| Compound | Case | Theory | Remark | Bond length H-Ga (at the defect, 64-site cell, one k-point) [Å] |
|---|---|---|---|---|
| zinc-blende GaP | Te at the P position next to interstitial H, q = 0, C3v | RPBE at r²SCAN's lattice | the cell may be too small | 1.641 |